Computed values

Compound & Symmetry & Theory & Formation energy [eV per atom] \\
\hline
Sr$_{2}$IrAl intermetallic & R3m & optB86b-vdW & -0.45 \\
SrPd3O4 & Pm-3n & DFT-r2SCAN & -1.31 \\
LaMg4Rh2 & P42/mnm & DFT-r2SCAN & -0.45 \\
PbPo & Fm$\bar{3}$m & DFT-r2SCAN & -0.36 \\